At the r2SCAN level, NbMoS3Se (space group P3m1) (at 1.5 GPa) shows a density of states within about 0.4 eV of the Fermi level of 0.347 states/eV per atom.